With isotropic Eliashberg theory in r2SCAN, we obtain for Pr4Ge2I3 (P-3m1, #164) a superconducting temperature by isotropic Eliashberg theory of 0.0 K.

With r²SCAN, we obtain for TiNb4Mo3 intermetallic (Pmmm, #47) a volume of 16.9 Å³/atom.

With r2SCAN+rVV10, we obtain for ordered Hg0.25Zn0.75Se (Pmn2_1, #31) a shear modulus of 24 GPa and a Young's modulus of 64 GPa.

With HSE06, we obtain for Li2SrGeTe4 (I-42m, #121) a calculated band gap of 0.74 eV.

With r²SCAN, we obtain for erbium osmium germanide (Er4Os7Ge6) (Im-3m, #229) a plasma energy in r2SCAN of 2.63 eV, a resistivity at 300 K of a square wire 8 nm wide in r2SCAN of 134.1 μΩ cm, a phonon-limited resistivity at 77 K by Ziman's formula in r2SCAN of 20.62 μΩ cm, a Drude lifetime of the electrons at 300 K of 6.44 fs, a rise of the phonon-limited resistivity with temperature at 300 K in r2SCAN of 0.351 % per K and a ratio of the highest to the lowest resistivity by direction in r2SCAN of 1.00.

Calculations on the (100) face of Sc6CAs2 (P2_1/c, #14) with r²SCAN yield a surface energy of 1.13 J/m2.

Calculations on Ba2Ti6O11N2 (Cm) with r2SCANh (remark: without LO-TO splitting) yield a highest zone-center phonon frequency of 880 cm-1.

Calculations on Nd3Cu3Sb4 (I-43d) with r2SCAN+rVV10 yield a density of 8.08 g/cm³ and an energy above competing phases of -10 meV/atom.

With r²SCAN, we obtain for Tb2Fe3Al intermetallic (R-3m, #166) a density of 8.16 g/cm³, an energy above competing phases of 42 meV/atom and a states at Fermi level of 0.69 per eV per atom.

Calculations on V3Zn intermetallic (Pm-3n, #223) with r2SCAN, with independent particles yield a film's extinction coefficient k at 248 nm of 2.89 and a film's refractive index n at 248 nm of 1.49.

Calculations on Ca3Si3O8(OH)2 (P-1) with Boltzmann equation in r2SCAN yield a share of the lattice thermal conductivity that is tunnelling between modes at 300 K by the Boltzmann equation in r2SCAN of 16.00 %, a ratio of the lattice thermal conductivity in r2SCAN at 300 K in the best direction to that in the worst of 1.36, a lattice thermal conductivity in r2SCAN at 300 K in the worst direction of 3.00 W/(m K), a mean width of the phonons, as a share of their frequency, in r2SCAN at 300 K of 2.0 % and a mean lattice thermal conductivity at 300 K by the Boltzmann equation in r2SCAN of 3.59 W/(m K).

With HSE06, we obtain for ScInSe2 (R-3m) a calculated least direct gap of 1.52 eV.